Formula & Symmetry & System & Theory & Remark & Magnetization M [μB/atom] & experiment \\
\hline
Na$_{2}$ZnVO$_{4}$ & #187 & - & PW91 & - & 0.03 & - \\
SrCo$_{3}$Mn$_{4}$O$_{12}$ & #204 & - & DFT (r2SCAN) & - & 1.05 & - \\
Cu$_{3}$Co$_{3}$WO$_{8}$ & #166 & - & DFT (r2SCAN) & - & 0.53 & - \\
Mn2SeSO8 & Amm2 & biaxially strained by +1% in the (001) plane & PBE+U & - & 0.83 & - \\
Cu$_{2}$NiF$_{4}$ & #74 & - & DFT (r2SCAN) & - & 0.29 & - \\
Fe3CoMnNi & P4mm & - & DFT (LDA) & - & 0.55 & - \\
ilmenite-type MnNiO$_{3}$ & #148 & (0001)-plane biaxial strain: -0.8% & PBE+rVV10L+U & - & 0.20 & unstrained MnNiO3 (ilmenite, R-3): saturation moment per atom 0.14 μB (approximate, per formula unit) \\
LuVCd & I4mm & - & DFT-PBEsol & not the ground state & 1.12 & - \\